DFT results

r2SCAN+rVV10 gives Ba3Li4As4 (001) (space group Immm) a γ_surf of 0.75 J/m2.
r2SCAN gives ReV3 (210) (space group Fm-3m) a WF of 4.18 eV.
r2SCAN gives MnLiN2 (space group I-42d) a site magnetic moment (max.) of 1.46 Bohr magnetons, a saturation magnetization of 0.00 T, a magnitude of the spin polarization at the Fermi level of 0.00 % and a lowest energy among non-FM spin configurations, referenced to FM of -10 meV per magnetic atom.
HSE06 predicts that TlAs3O8 (space group P-3) has a formation energy from the elements of -1.14 eV/atom.
r2SCAN+rVV10 predicts that In4Au3K (113) (space group P4/mmm) has a γ_surf of 0.70 J/m2.
r2SCAN predicts that ZnPd5Sr4P6 (space group Immm) has a mean atomic volume of 19.2 Å^3/atom.
r2SCAN gives VW2MnB4 (space group Imm2) a bulk modulus B_0 of 302 GPa.
r2SCAN+rVV10 predicts that Ba3Pt4Bi4 (space group Imm2) has a bulk modulus B_0 of 68 GPa.
r2SCAN, for the best-conducting or the mean polarisation predicts that Pd6ThPr (space group P4/mmm) has a lowest plasmon energy for the most conductive or the average polarisation of 0.93 eV.
r2SCAN gives CoFe6 (space group R-3m) a hyperbolic bandwidth of 0.00 eV, a C*_ab of 3, a lightness L* of 78, a color coordinate a* of -1, a b* of 3 and a minimum ħω_p over polarizations of 5.45 eV.
r2SCAN gives CuPd4 (space group I4/mmm) a mean atomic volume of 14.3 Å^3/atom.
r2SCAN+rVV10 gives PdY2Sb2 (space group P-4m2) a calculated E_g of 0.00 eV.